Computed values

Compound	System	Functional	Remark	Result
hydroxylated monoclinic HfO2(-111), with 2.3 terminal OH and 2.3 bridging OH per nm²	band of the Hf-O stretch of OH bonded to two Hf (mixed with the bend of OH bonded to two Hf; the higher in wavenumber of 2 such; one mode per cell) at the reacting site after the step O-H* + HfBr4 → O-HfBr3* + HBr, 1.3 nm² cell	PBEsol	not checked against measurements; the product may have lower forms; less sure, as it couples to atoms that were held	per-cell infrared absorption intensity for light polarized normal to the surface 0.4 km/mol
gas-phase protolysis Pt(CH2CHCH2)2 + CH3C(O)OH → Pt(CH2CHCH2)(CH3C(O)O) + CH3CHCH2	-	transition-state theory with Eckart tunneling on ωB97M-V//ωB97X-D3(BJ)	this method missed its lab check on rates; part of the path wasn't followed, so the barrier may be higher	decadic logarithm of the fraction of reactive collisions in the infinite-pressure limit at 100 °C -12.9; decadic logarithm of the fraction of reactive collisions in the infinite-pressure limit at 200 °C -11.4; decadic logarithm of the fraction of reactive collisions in the infinite-pressure limit at 300 °C -10.4; decadic logarithm of the fraction of reactive collisions in the infinite-pressure limit at 400 °C -9.7